Calculated properties

An O atom (bonded to S) of intact adsorbed MeSO3H on dried amorphous SiO₂ substrate with exposed, strained silicon sites and 1.4 × 10¹⁴ free OH groups per cm² (θ = 0.69 nm⁻²) was studied in r2SCAN ΔSCF on r2SCAN+rVV10 geometries (remark: not checked against measurements; one small patch, and a learned potential made the glass; the surface is metastable, as it has a lower form; at best metastable, as a reacted form is lower), where its core-level O 1s binding-energy shift (relative to O bonded to S in gaseous MeSO3H, 1.43 Å from its heavy neighbour) equals 0.51 eV, its initial-state part of the O 1s shift (relative to O bonded to S in gaseous MeSO3H, 1.43 Å from its heavy neighbour) equals 1.29 eV and its final-state (screening) part of the O 1s shift (relative to O bonded to S in gaseous MeSO3H, 1.43 Å from its heavy neighbour) equals -0.78 eV.

Mg3Pt [P63cm] (r2SCAN structure) was studied in HSE06 + Boltzmann transport with a constant mean free path (remark: not checked against measurements), where its transverse orbital magnetoresistance Δρ/ρ (averaged over three axes, with field times mean free path at 100 T nm) equals 10 %, its transverse orbital magnetoresistance Δρ/ρ (averaged over three axes, with field times mean free path at 1000 T nm) equals 150 %, its longitudinal orbital magnetoresistance Δρ/ρ (averaged over three axes, with field times mean free path at 100 T nm) equals 4.4 % and its longitudinal orbital magnetoresistance Δρ/ρ (averaged over three axes, with field times mean free path at 1000 T nm) equals 45 %.

An O atom (bonded to 4 In; 2.75 Å from the defect) at interstitial H (charge -1; as a hydroxyl; nearest metals Zn at 2.5 Å, In at 2.5 Å, In at 2.7 Å, In at 2.8 Å and In at 3.0 Å) in amorphous In-Ga-Zn oxide (In:Ga:Zn = 4:1:1) was studied in LAK on r2SCAN geometries (remark: such values missed their lab check; a learned potential made the glass; metals trap two of the electrons, and in HSE06 such forms are almost never as stable as charge +1; includes a lasting rearrangement of the glass), where its quadrupole coupling C_Q of ¹⁷O equals -1.41 MHz.

Within LAK with a full core hole on r2SCAN geometries, an O atom (neighbours Ga at 1.83 Å (which has 4 O), Ga at 1.92 Å (5 O), In at 2.12 Å (6 O); 3.65 Å from the defect) at an O vacancy (charge 0; the missing O was bonded to 1 In and 2 Ga; nearest metals In at 1.2 Å, Ga at 1.6 Å, Ga at 3.2 Å, Ga at 3.3 Å and Ga at 3.4 Å) in amorphous In-Ga-Zn oxide (In:Ga:Zn = 1:4:1) (remark: such values missed their lab check; a learned potential made the glass; includes a lasting rearrangement of the glass) is found to have a shift of the onset of the O K-edge absorption (relative to the same atom without the defect) of -0.36 eV and a shift of the centroid of the O K-edge absorption (relative to the same atom without the defect) of 0.09 eV.

Within r2SCAN, the (Nᵢ + Sc_Ga) complex in wurtzite gallium mononitride [P6₃mc] (charge 0, C1 but nearly Cs symmetry, local vibrational mode: the highest of 3, mainly a stretch of N-N) is found to have a share of the mode's kinetic energy (on the defect's N) of 0.59, a share of the mode's kinetic energy (on an N 1.34 Å from the defect's N) of 0.40 and an angle of the motion from the c axis (for the defect's N) of 88 degrees.

Within HSE06 ΔSCF, a Ga atom (bonded to 3 N at 1.91 to 1.93 Å and 1 F at 1.91 Å; bonded to the added F; 1.1 Å into the GaN from the interface at the Ga face (0001) of GaN) at an O vacancy with added 2 F (charge 0; 0.7 Å into the amorphous Al2O3 from the interface at the Ga face (0001) of GaN) in a stack of Al₂O₃/GaN(0001) (remark: atoms' shifts narrowly missed their lab check; one small model of the interface; the glass has partly ordered) is found to have a core-level Ga 2p binding-energy shift (relative to the same atom without the defect) of 0.50 eV.

Within RPBE, Nb₃B₄ [Immm] (remark: not checked against measurements) is found to have a product ρλ of resistivity and mean free path (constant mean free path, along a) of 8.84 ×10⁻¹⁶ Ω m², a product ρλ of resistivity and mean free path (constant mean free path, along b) of 10.9 ×10⁻¹⁶ Ω m², a product ρλ of resistivity and mean free path (constant mean free path, along c) of 12.5 ×10⁻¹⁶ Ω m² and a product ρλ of resistivity and mean free path (constant mean free path, averaged over directions) of 10.5 ×10⁻¹⁶ Ω m².

Within r2SCAN+rVV10//rev-vdW-DF2, (CH₃)₂NNH₂* → CH₃N(CH₂)NH₂* + H* on EtCp-precovered Mo(110) (2.3 EtCp/nm²) (supercell area of 1.75 nm²) (remark: the same calculation in rev-vdW-DF2 missed its lab check on clean surfaces' barriers; the clean surface's cell may differ in width) is found to have an energy of the transition state less that on the clean surface, both relative to the gas of 1.10 eV.